Simulation summary

gas-phase ligand exchange Ir(acac)(cod) + SiH(CH3)3 → IrH(cod) + Si(CH3)3(OC(CH3)(CHC(CH3)(O))), acac: acetylacetonate, cod: 1,5-cyclooctadiene by transition-state theory with Eckart tunneling on PBE0-D3(BJ)//ωB97X-D3(BJ) (remark: not checked against measurements; one step's saddle wasn't found in DFT) -> log10 k_HPL at 100 °C (k in cm³/molecule/s) -30.2, log10 k_HPL at 200 °C (k in cm³/molecule/s) -27.2, log10 k_HPL at 300 °C (k in cm³/molecule/s) -25.2, log10 k_HPL at 400 °C (k in cm³/molecule/s) -23.8
o-hafnium dioxide (Pca21), carbon-carbon pair (C_O–C_O), charge +1, spin 1/2, on the O site with 4 Hf at a mean 2.18 Å and the O site with 4 Hf at a mean 2.18 Å, about C1 symmetry, nucleus: Hf with 6 O at 1.97 to 2.48 Å and 2 C at 2.27 to 2.29 Å, 2.27 Å from the atom with the most spin by r2SCAN on HSE06 geometries (remark: hardly checked against measurements for such a metal; the electron may be partly the host's own; the orbital term is left out, and may be large; the isotropic part lacks core polarization) -> isotropic hyperfine coupling constant of ¹⁷⁷Hf -22.3 MHz, ¹⁷⁷Hf dipolar HFC A_dip (A∥ = A_iso + 2A_dip) 5.51 MHz
amorphous InGaZnO4 with 6.9 OH per nm², reaction O-WCl4* + H2O → O-WCl3(OH)* + HCl (co-reactant's ligand exchange; following O-H* + WCl5 → O-WCl4* + HCl; the grafted W is bonded to one O and one OH of the surface), 1.16 nm² cell by transition-state theory on HSE06-D3(BJ)//r2SCAN+rVV10 (remark: r2SCAN+rVV10 missed its lab check on barriers; a higher saddle may lie on the way; a lower path may exist; its electronic state is in doubt; one patch of a glass that a learned potential made; the barrier may be largely the molecule's release from another site; the products lie above the transition state; the reference surface relaxed to a lower form; the starting fragment isn't quite the equation's) -> log10(k/s⁻¹) from the adsorbed state at 400 °C 3.1
diamond cubic elemental silicon (Fd-3m), tin-tellurium pair (Sn_Si–Te_Si), charge +1, spin 1/2, about C3v symmetry, nucleus: Si with 4 Si at 2.35 to 2.36 Å, 5.76 Å from the atom with the most spin, mean of 6 alike by HSE (remark: probably depends on the cell's size; the isotropic part lacks core polarization) -> isotropic HFCC of ²⁹Si -19.4 MHz, ²⁹Si dipolar hyperfine coupling T (A∥ = a_iso + 2T) -0.35 MHz
In-Ga-Zn oxide (amorphous, 5:1:6 metal atomic ratio), Ga atom (bonded to 5 O; 3.58 Å from the defect) at an O vacancy with one H 2.5 Å away (charge -1; as H on metal; the missing O was bonded to 3 In; the metals nearest to the vacant site are In at 1.9 Å, In at 2.2 Å, In at 2.4 Å, In at 2.5 Å and Ga at 3.6 Å) by HSE06 on r2SCAN geometries (remark: such values missed their lab check; a learned potential made the glass; it may ionize in a larger cell; metals trap two of the electrons, and in HSE06 such forms are almost never as stable as charge +1; includes a lasting rearrangement of the glass) -> gallium-71 quadrupolar coupling C_Q -26.3 MHz
adsorbate-free Mo(110), band of the symmetric Mo-C stretch of CH3 bonded to three Mo (one mode per cell) at the reacting site after the step AlMe3 → AlMe2* + Me*, simulation cell of 1.1 nm² by r2SCAN+rVV10 (remark: such values missed their lab check in r2SCAN+rVV10; the product may have lower forms) -> harmonic normal-mode frequency 407 cm^-1, harmonic wavenumber after deuteration (H → D) 393 cm^-1
amorphous HfO2 on amorphous InGaZnO4, Hf atom (bonded to 6 O at 2.03 to 2.22 Å; bonded to the added O; 0.6 Å into the amorphous HfO2 from the interface) at interstitial O (charge -2; 1.1 Å into the amorphous InGaZnO4 from the interface) in a stack by HSE06 ΔSCF (remark: atoms' shifts narrowly missed their lab check; one small model of the interface; includes a wider rearrangement of the stack; atoms move off their sites; the frozen core made Hf's shifts 21% too large in test molecules) -> ΔBE(Hf 4f) vs. the interior mean of defect-free amorphous HfO2 -0.49 eV
clean rutile TiO2(110), surface Ti atom (bonded to 5 O, and to O of the adsorbate; 1.3 Å below the adsorbate-free surface's top heavy atom; one of 2 alike) beside reacted hexafluoroacetylacetone (enol) (split into C5HF6O2 (on Ti) and H (on O)), coverage 0.87 × 10¹⁴ cm⁻² by r2SCAN ΔSCF on r2SCAN+rVV10 geometries (remark: its lab check passed, but had no case like this; its calibration, in a metal, may not carry over; other products may be lower; less sure, as electrons probably drifted into a level that the hole pulls down; less sure for a transition metal in a compound) -> Ti 2p3/2 BE (vs. E_vac of the adsorbate-free surface, one-point calibration to experiment) 463.93 eV
amorphous In-Ga oxide (In:Ga = 1:1), Ga atom (bonded to 4 O; 3.96 Å from the defect) at an O vacancy holding one H (charge +1; as H on metal; the missing O was bonded to 1 In and 2 Ga; nearest metals Ga at 1.6 Å, In at 2.2 Å, Ga at 2.8 Å, In at 3.4 Å and Ga at 3.6 Å) by HSE06 on r2SCAN geometries (remark: such values missed their lab check; a learned potential made the glass; includes a lasting rearrangement of the glass) -> gallium-71 quadrupolar coupling C_Q -12.4 MHz
amorphous In-Ga-Zn oxide (In:Ga:Zn = 1:2:1), Ga atom (bonded to 4 O; 2.81 Å from the defect) at an O vacancy with one H 3.9 Å away (charge -1; as H on metal; the missing O was bonded to 1 In and 2 Ga; the metals nearest to the vacant site are In at 1.4 Å, Ga at 1.7 Å, Zn at 2.2 Å, Ga at 2.8 Å and Zn at 3.6 Å) by HSE06 on r2SCAN geometries (remark: such values missed their lab check; a learned potential made the glass; metals trap two of the electrons, and in HSE06 such forms are almost never as stable as charge +1) -> gallium-71 quadrupolar coupling C_Q 27.1 MHz
Pbcn Hf0.5Zr0.5O2 (100) slab in vacuum (6 cation layers), orientation referred to a 4.9 Å × 5.7 Å × 5.2 Å cell, cation planes alternately Hf and Zr, 1 surface O replaced 1:1 with NH per 30 Å² on each face by HSE06 on r2SCAN+rVV10 geometries (remark: not checked against measurements; the bare film is only metastable; it may have no barrier to the lower form; only metastable) -> reaction energy relative to the bare film per O replaced by NH, with NH3 consumed and H2O released (negative if favorable) 1.129 eV
α-quartz SiO2 (P3221), Sn on Si's site next to a vacancy of Si, net spin 0 μB at charge 0 and 1 μB at charge -1 by HISS (remark: a lower electronic state was found; the same atoms are lower as another defect; such values missed their lab check) -> Franck–Condon shift d_FC in charge state 0, from the geometry of charge state -1 4.25 eV, Franck–Condon shift d_FC in charge state -1, from the geometry of charge state 0 3.46 eV
one H2O molecule on freestanding 1H-MoS2 monolayer with a one-ring vacancy cluster of three Mo and three S atomic columns, TS geometry for crossing the membrane by r2SCAN+rVV10 (remark: the gas bonds to the opening on its way, and may stay there; the molecule can also react with the sheet) -> centre-of-mass distance to the sheet's mid-plane 0.01 angstrom, in-plane c.m. offset from the middle of the defect 1.50 angstrom, acute angle between the line from the molecule's O to the mean of its H and the sheet's normal 89 degrees, molecular Bader charge 0.03 e, nearest O–Mo distance (O in the molecule, Mo in the sheet) 2.10 angstrom, maximum O–H bond distance in the guest molecule 0.977 angstrom
outward diffusion of H at the TiN(100) surface, 1.4 × 10¹⁴ H atoms/cm², migration from the most favorable site 2.15–4.3 Å deep to the most favorable one no deeper than 2.15 Å by r2SCAN+rVV10 on rescaled rev-vdW-DF2 geometries (remark: not checked against measurements) -> overall barrier height excluding zero-point energy 0.79 eV
a Zn vacancy with added 2 H near the interface of amorphous HfO2 on amorphous InGaZn4O7, 2.2 Å into the amorphous InGaZn4O7 from interface 1 by HSE (remark: one site in one model; the defect moves or rebonds away from this site; includes a wider rearrangement of the stack; the passivant doesn't stay bonded at the defect; not checked against measurements) -> BE (positive if bound) vs. 2 separate interstitial H 5.8 Å into a-InGaZn4O7, E_F set at the a-InGaZn4O7 VBM 1.05 eV
GaP (F-43m) with Ge on 3.12% of the P sites (7.7×10²⁰ cm⁻³), periodic array of neutral dopants, at the undoped r2SCAN lattice, no spin-orbit coupling by TASK on r2SCAN geometries (remark: the same calculation in HSE06 missed its lab check) -> hole optical mass from rigid-band filling of the pure host to the same carrier concentration 0.436 m_e, unscreened Drude plasma frequency of the pure host with equivalent rigid-band hole doping 1.56 eV
Zn4SeS3 (P-43m), Ni on Zn's site, an ordered alloy by r2SCAN with HSE06 band edges (remark: this method missed its lab check on levels) -> ZPL for capture of a valence-band hole (initial charge state -1) 2.10 eV, relaxation energy for hole capture in charge state -1 0.25 eV, mean phonon energy of the q → q + 1 hole-capture transition with q = -1 25 meV, lower bound on the electron–phonon coupling strength (Huang–Rhys S) for hole capture at defect charge -1 9.8, classical energy barrier for hole capture by multiphonon emission at charge -1 3.46 eV, emission linewidth at 300 K for hole capture by the -1 charge state 0.28 eV
diamond-cubic germanium (Fd-3m), phosphorus-tin pair (P_Ge–Sn_Ge), exp. lattice, q = +1, C3v by HSE -> average distance between the defect P and its 3 neighbouring Ge atoms in a supercell of 64 lattice sites sampled at a single k-point 2.404 angstrom
amorphous ternary oxide containing gallium and zinc in a mole ratio of 1 to 5, O atom (bonded to 1 Ga and 3 Zn; to 3 Zn without the defect; 3.78 Å from the defect) at interstitial H (charge -1; as a hydroxyl; nearest metals Zn at 2.4 Å, Zn at 2.5 Å, Zn at 2.6 Å, Zn at 2.6 Å and Zn at 2.8 Å) by LAK on r2SCAN geometries (remark: such values missed their lab check; a learned potential made the glass; it may ionize in a larger cell; metals trap two of the electrons, and in HSE06 such forms are almost never as stable as charge +1; includes a lasting rearrangement of the glass) -> ¹⁷O quadrupolar coupling constant C_Q -2.37 MHz
CH3CHI on Ru(0001) in the presence of preadsorbed EtCp (1.9 ligands/nm²), A = 1.59 nm² by rev-vdW-DF2 -> smallest bond length between H of the adsorbate and Ru of the surface 1.97 angstrom, smallest bond length between I of the adsorbate and Ru of the surface 2.76 angstrom, r_max(C–H), adsorbate-internal bonds 1.22 angstrom, C–C bond length in the adsorbate 1.44 angstrom, d(C–I) in the adsorbate 2.17 angstrom
B in fcc Ir: grain-boundary diffusion, Σ9 (221)[1-10] symmetric tilt by GGA-PBEsol (remark: the same calculation in r2SCAN missed its lab check) -> segregation energy from the Ir lattice interior, most stable bulk site as reference (negative = stable segregation) -1.90 eV
monoclinic gallia, carbon-vacancy pair (C_O–V_O), on O bonded to 3 Ga at 1.91 Å on average and O bonded to 4 Ga at 2.01 Å on average, magnetization 0 μB per cell at charge +2 and 1 μB per cell at charge +1, not the lowest-energy form at charge +2 by DD-r2SCAN (remark: one charge is never the lowest (negative U); the host also self-traps holes; such barriers missed their lab check, and real ones can be far lower) -> classical barrier for hole capture at charge state +1 (configuration-coordinate diagram) 0.55 eV, Marcus barrier for hole capture in charge state +1 0.49 eV
pristine GaAs(110), etch step *AsH + HF(g) → F (on 1 Ga) + *AsH-H (HF splitting its H-F bond; once the site has reacted with 1 HF), in-plane cell area of 1.35 nm² by r2SCAN+rVV10 (remark: not checked against measurements) -> activation energy from the adsorbed state 1.31 eV, relative TS energy (separated reactants = 0) 0.34 eV, reverse barrier height 0.41 eV
Al(CH3CH(CH2)CH3)3 adsorbed on Al/Ni-terminated NiAl(110) precovered with 1.2 iPr-amd per nm², 1.64 nm² cell, iPr-amd: N,N'-diisopropylacetamidinate by r2SCAN+rVV10//rev-vdW-DF2 (remark: a rough estimate, and no saddle; the path's top lies elsewhere) -> adlayer penetration energy, referenced to the gas-phase molecule 0.81 eV
SiH3N(CH3)2* → SiH2N(CH3)2* + H* on Br-precovered, Si-terminated tetragonal MoSi2(112) (6.5 Br/nm²), A = 1.24 nm² by r2SCAN+rVV10//rev-vdW-DF2 (remark: the same calculation in rev-vdW-DF2 missed its lab check on clean surfaces' barriers; the surface itself rearranges; the layer rearranges into a higher form than its reference, and a lower one may exist; the layer has a lower arrangement that the search missed) -> barrier height from the adsorbed reactant to the transition state 1.15 eV
pristine (0001) facet of β-phase Si3N4, surface N atom (bonded to 3 Si, and to Si of the adsorbate; level with the adsorbate-free surface's top heavy atom) beside intact adsorbed SiF4, coverage 0.67 × 10¹⁴ cm⁻² by HSE06 ΔSCF on r2SCAN+rVV10 geometries (remark: its lab check passed, but had no case like this; the surface is metastable, as it has a lower form; partly dissociated, with a bond stretched by over 18%; at best metastable, as a reacted form is lower) -> N 1s BE (vs. E_vac of the adsorbate-free surface, one-point calibration to experiment) 404.92 eV, N 1s core-level shift with respect to the substrate line 2.26 eV
clean InAs(110) surface, O atom (in CH3O; bonded to C, and to In of the surface) of the adsorbed product of the step MeOH → OMe* + H* (MeOH dissociates at a bond to H), coverage 0.64 × 10¹⁴ cm⁻² by r2SCAN ΔSCF on r2SCAN+rVV10 geometries (remark: its lab check passed, but had no case like this; the product may have lower forms) -> O 1s BE (vs. E_vac of the adsorbate-free surface, one-point calibration to experiment) 534.44 eV
the gas-phase dissociative ionization e⁻ + Co(MeCp)(C4H6) → Co(MeCp) + 1,3-C4H6⁺ + 2 e⁻, ligand: butadiene by B2GP-PLYP-D3(BJ)//ωB97X-D3(BJ) (remark: not checked against measurements) -> thermochemical threshold E_th(0 K) 12.30 eV
elementary step SiHCl3* → SiCl3* + H* on the Co/Si-terminated CoSi(100) surface precovered by 0.6 iPr-dad nm⁻², 1.56 nm² cell, iPr-dad: 1,4-diisopropyl-1,4-diazabutadiene by r2SCAN+rVV10//rev-vdW-DF2 (remark: the same calculation in rev-vdW-DF2 missed its lab check on clean surfaces' barriers; the energy of spin polarization is rev-vdW-DF2's; the slab's lower magnetic state isn't used) -> barrier height from the adsorbed reactant to the transition state 0.31 eV, transition-state energy relative to the gas-phase reactant -1.72 eV
amorphous In-Ga oxide (In:Ga = 1:5), Ga atom (bonded to 4 O; 3.37 Å from the defect) at interstitial H (charge +1; as a hydroxyl; nearest metals Ga at 2.4 Å, Ga at 2.5 Å, Ga at 2.6 Å, Ga at 3.0 Å and Ga at 3.4 Å) by LAK on r2SCAN geometries (remark: such values missed their lab check; a learned potential made the glass) -> gallium-71 quadrupolar coupling C_Q 21.4 MHz
Al2O3/4H-SiC(0001), O atom (bonded to 1 H at 0.97 Å, 1 Si at 1.73 Å and 1 Al at 1.93 Å; bonded to the added H; 0.8 Å into the amorphous Al2O3 from the interface at the Si face (0001) of 4H-SiC) at interstitial H (charge +1; 1.2 Å into the amorphous Al2O3 from the interface at the Si face (0001) of 4H-SiC) in a stack by HSE06 ΔSCF (remark: atoms' shifts narrowly missed their lab check; one small model of the interface) -> ΔE_B(O 1s) relative to the same atom in the defect-free system 3.74 eV
tetragonal HfSiO4 (hafnium orthosilicate) (I41/amd), fluorine-yttrium pair (F_O–Y_Hf), q = +1, S = 1/2, approximate Cs symmetry by r2SCAN on HSE06 geometries -> total spin-up minus spin-down population of the F atoms 0.00 electrons, total spin-up minus spin-down population of the Hf atoms -0.03 electrons, total spin-up minus spin-down population of the O atoms 1.05 electrons, total spin-up minus spin-down population of the Si atoms -0.03 electrons, total spin-up minus spin-down population of the Y atoms 0.00 electrons